Simulation summary

gaseous Mo(NtBu)Me, name: (tert-butylimido)(methyl)molybdenum / r2SCAN-D4//ωB97X-D3(BJ) (remark: not checked against measurements) / vertical ionization energy 7.26 eV / adiabatic ionization energy 6.29 eV / vertical electron affinity 0.55 eV / adiabatic electron affinity 0.60 eV / anion vertical detachment energy 0.59 eV
gaseous HCOCl, name: formyl chloride / CCSD(T)//ωB97X-D3(BJ) / vertical ionization energy 11.69 eV / adiabatic ionization energy 11.46 eV
gaseous BMe3(NH3), name: amminetrimethylboron / r2SCAN-D4//ωB97X-D3(BJ) (remark: not checked against measurements) / vertical ionization energy 9.18 eV / adiabatic ionization energy 8.16 eV
gaseous SiCl2(CO), name: carbonyldichlorosilicon / ωB97M-V//ωB97X-D3(BJ) (remark: not checked against measurements) / vertical ionization energy 9.62 eV / adiabatic ionization energy 8.83 eV / vertical electron affinity 0.30 eV / adiabatic electron affinity 1.27 eV / anion vertical detachment energy 1.93 eV
gaseous ZrEt, name: ethylzirconium / B2GP-PLYP-D3(BJ)//ωB97X-D3(BJ) (remark: not checked against measurements; a ground state's spin is unsure) / vertical ionization energy 5.99 eV / adiabatic ionization energy (the cation is rearranged) 5.77 eV
gaseous Mo(NtBu)Me2, name: (tert-butylimido)dimethylmolybdenum / PBE0-D3(BJ)//ωB97X-D3(BJ) (remark: not checked against measurements) / vertical ionization energy 7.62 eV / adiabatic ionization energy 6.26 eV / vertical electron affinity 0.52 eV
gaseous Sn(SiH3)2, name: bis(silyl)tin / B2GP-PLYP-D3(BJ)//ωB97X-D3(BJ) (remark: not checked against measurements) / vertical ionization energy 8.23 eV / adiabatic ionization energy (the cation is rearranged) 7.37 eV / vertical electron affinity 1.68 eV / adiabatic electron affinity 1.85 eV / anion vertical detachment energy 1.97 eV
gaseous MoCl(NCMe), name: (acetonitrile)chloromolybdenum / r2SCAN-D4//ωB97X-D3(BJ) (remark: not checked against measurements; a ground state's spin is unsure) / vertical ionization energy 7.37 eV / adiabatic ionization energy 6.88 eV / vertical electron affinity 0.26 eV / adiabatic electron affinity 0.91 eV
gaseous Fe(acac), name: (acetylacetonato)iron / PBE0-D3(BJ)//ωB97X-D3(BJ) (remark: not checked against measurements; a ground state's spin is unsure) / vertical ionization energy 6.54 eV / adiabatic ionization energy 6.18 eV / adiabatic electron affinity 0.49 eV
gaseous ZnMe(CH2tBu), name: methyl(neopentyl)zinc / r2SCAN-D4//ωB97X-D3(BJ) (remark: this method's mean absolute error is over its lab check's limit) / vertical ionization energy 8.50 eV
gaseous disilazane / r2SCAN-D4//ωB97X-D3(BJ) (remark: this method's mean absolute error is over its lab check's limit) / vertical ionization energy 9.36 eV
gaseous Ni(CNMe), name: (methyl isocyanide)nickel / r2SCAN-D4//ωB97X-D3(BJ) (remark: not checked against measurements; the double hybrid and the other functionals disagree) / vertical ionization energy 6.61 eV / adiabatic electron affinity 0.43 eV / anion vertical detachment energy 0.66 eV
gaseous GeCl(OEt), name: chloro(ethoxo)germanium / PBE0-D3(BJ)//ωB97X-D3(BJ) (remark: not checked against measurements) / vertical ionization energy 10.01 eV / adiabatic ionization energy 9.39 eV / vertical electron affinity 0.50 eV / adiabatic electron affinity 0.85 eV / anion vertical detachment energy 1.26 eV
gaseous XeF3, name: xenon trifluoride / PBE0-D3(BJ)//ωB97X-D3(BJ) (remark: not checked against measurements) / vertical ionization energy 12.17 eV / adiabatic ionization energy 10.90 eV / vertical electron affinity 3.52 eV / adiabatic electron affinity 4.01 eV / anion vertical detachment energy 4.31 eV
gaseous Sn(vinyl)3, name: trivinyltin / ωB97M-V//ωB97X-D3(BJ) (remark: not checked against measurements) / vertical ionization energy 7.16 eV / adiabatic ionization energy 6.19 eV / vertical electron affinity 1.27 eV / adiabatic electron affinity 1.97 eV / anion vertical detachment energy 2.53 eV
gaseous WEtF5, name: ethylpentafluorotungsten / B2GP-PLYP-D3(BJ)//ωB97X-D3(BJ) (remark: not checked against measurements) / vertical ionization energy 11.06 eV / adiabatic ionization energy 9.64 eV / vertical electron affinity 2.17 eV / adiabatic electron affinity 2.72 eV / anion vertical detachment energy 3.26 eV
gaseous SnMe2Br2, name: dibromodimethyltin / r2SCAN-D4//ωB97X-D3(BJ) (remark: not checked against measurements) / vertical ionization energy 9.38 eV / adiabatic ionization energy 9.23 eV / adiabatic electron affinity 1.43 eV / anion vertical detachment energy 2.76 eV
gaseous SnMe3(OAc), name: (acetato)trimethyltin / PBE0-D3(BJ)//ωB97X-D3(BJ) (remark: not checked against measurements) / vertical ionization energy 9.26 eV / adiabatic ionization energy 8.21 eV
gaseous AsMe2(NCO), name: (isocyanato)dimethylarsine / B2GP-PLYP-D3(BJ)//ωB97X-D3(BJ) (remark: not checked against measurements) / vertical ionization energy 9.12 eV / adiabatic ionization energy 8.57 eV / adiabatic electron affinity (the anion is in loosely held pieces) 0.37 eV / anion vertical detachment energy (the anion is in loosely held pieces) 2.85 eV
gaseous Mo(iPrCp)H2, name: dihydrido(isopropylcyclopentadienyl)molybdenum / PBE0-D3(BJ)//ωB97X-D3(BJ) (remark: not checked against measurements) / vertical ionization energy 7.53 eV / adiabatic ionization energy (the cation is rearranged) 6.32 eV / vertical electron affinity 0.72 eV
gaseous ScH(OMe)2, name: hydridodimethoxoscandium / CCSD(T)//ωB97X-D3(BJ) (remark: not checked against measurements) / vertical ionization energy 9.34 eV / adiabatic ionization energy 8.69 eV / vertical electron affinity 0.12 eV / adiabatic electron affinity 0.38 eV / anion vertical detachment energy 0.58 eV
gaseous ZrClBr2, name: dibromochlorozirconium / CCSD(T)//ωB97X-D3(BJ) / vertical ionization energy 7.92 eV
gaseous Ni(PF3), name: (trifluorophosphine)nickel / PBE0-D3(BJ)//ωB97X-D3(BJ) (remark: not checked against measurements; the double hybrid and the other functionals disagree) / vertical ionization energy 7.68 eV / adiabatic ionization energy 7.06 eV
gaseous NbI3, name: niobium triiodide / B2GP-PLYP-D3(BJ)//ωB97X-D3(BJ) (remark: not checked against measurements) / vertical ionization energy 7.16 eV / adiabatic ionization energy 7.15 eV / adiabatic electron affinity 2.38 eV